First-principles data

reaction Ru(cod)(CO)3* → Ru(cod)(CO)2* + CO* on Ru(0001) precovered with 7.5 NH per nm², 1.59 nm² cell, cod: 1,5-cyclooctadiene by rev-vdW-DF2 (remark: the layer has a lower arrangement that the search missed) -> Ru-C distance in the transition state (breaking bond) 2.91 Å, magnitude of the transition state's imaginary frequency (rigid slab) 58 cm-1, net Bader charge on the adsorbate in the transition state -1.45 e, zero-point correction to the forward barrier -0.01 eV
reaction RuCp2* + H* → Ru(Cp)* + CpH* on Al-terminated RuAl(100) precovered with 16.1 H per nm², periodic surface cell of 1.61 square nanometres by rev-vdW-DF2 (remark: DFT didn't follow the whole path) -> Ru-C distance in the transition state (breaking bond) 2.30 Å, C-H distance in the transition state (forming bond) 2.56 Å, magnitude of the transition state's imaginary frequency (rigid slab) 73 cm-1, net Bader charge on the adsorbate in the transition state -1.78 e, zero-point correction to the forward barrier -0.16 eV